rev-vdW-DF2 predicts that the reaction CH3C(C)(CH3)NH2* → CH3C(C)CH3* + NH2* on Rh(111) (remark: this method missed its lab check) has a transition-state energy relative to the adsorbed reactant of 1.06 eV.

rev-vdW-DF2 predicts that the reaction SiHN(C(CH3)(NCH3))(CH3)* → Me-amd* + SiH* on Ni(111) (Me-amd: N,N'-dimethylacetamidinate) (remark: this method missed its lab check) has a transition-state energy relative to the adsorbed reactant of 0.21 eV.

rev-vdW-DF2 predicts that the surface reaction CH₃C(CH₂)(CH₃)N_ads → CH₃C(CH₂)CH₃_ads + N_ads on single-crystal Mo(111) (remark: this method missed its lab check) has a transition-state energy relative to the adsorbed reactant of 0.42 eV.

RPBE//rev-vdW-DF2 gives splitting of chemisorbed SiClCH₃ into adsorbed SiCH₃ and a chlorine adatom on Si-terminated MoSi₂(112) with the tetragonal structure a transition-state energy relative to the adsorbed reactant of 0.32 eV.

r2SCAN+rVV10//rev-vdW-DF2 gives the reaction CNC(CH2)NC* → CH2CNC* + CN* on Ru(0001) precovered with 3.9 CN per nm² (1.02 nm² cell) (remark: the same calculation in rev-vdW-DF2 missed its lab check on clean surfaces' barriers; the layer rearranges into a higher form than its reference, and a lower one may exist) a transition-state energy relative to the adsorbed reactant of 1.20 eV and a reverse barrier height, Eb,rev, from products at infinite separation on the surface of 0.53 eV.

rev-vdW-DF2 predicts that the reaction CoH* → Co* + H* on Si-terminated CoSi2(111) (remark: this method missed its lab check) has a transition-state energy relative to the adsorbed reactant of 0.19 eV.

RPBE//rev-vdW-DF2 predicts that the decomposition of surface-bound CCHCHCHCC to surface-bound CHCHCHC and C2 on silicon-terminated tetragonal WSi₂(112) has a transition-state energy relative to the adsorbed reactant of 1.72 eV.

r2SCAN+rVV10//rev-vdW-DF2 predicts that the surface reaction Mo(NH₂)F₅(ads) → MoF₅(ads) + NH₂(ads) on Mo/N-terminated β-Mo₂N(001) (remark: the same calculation in rev-vdW-DF2 missed its lab check; may include the slab's own magnetism) has a transition-state energy relative to the adsorbed reactant of 0.45 eV.